Simulation summary

- amorphous SiO2 with 4.1 OH per nm², C atom (in C2H5Ga; bonded to 2 H, C and Ga) of the adsorbed product of the step O-H* + O-GaEt2* → (O)2GaEt* + C2H6 (earlier: GaEt3 binds at O-H and loses Et as C2H6), coverage 0.69 per nm²: r2SCAN ΔSCF on r2SCAN+rVV10 geometries (remark: its lab check passed, but had no case like this; one small patch, and a learned potential made the glass; the surface is metastable, as it has a lower form; the product may have lower forms) EB(C 1s) (adsorbate-free surface E_vac = 0, calibrated to one experimental line) 290.50 eV